First-principles data

| formula | symmetry | system | method | remark | formation energy [eV] |
|---|---|---|---|---|---|
| FeMn2S4 | Cm | neutral Fe-on-Mn antisite (4-fold site), 28-atom cell, from the pure elements | PET-OMat-S (machine-learned potential) | doubtful | 0.46 |